MACE-MPA-0 (machine-learned potential) gives ZrIr6Al (P4/mmm, no. 123) a bulk modulus B of 279 GPa.
r2SCAN meta-GGA predicts that Ca2LiGa3Al4 (P-4m2, no. 115) (same cell size and shape as Ca2CuGa3Al4) has a bulk modulus B of 68 GPa.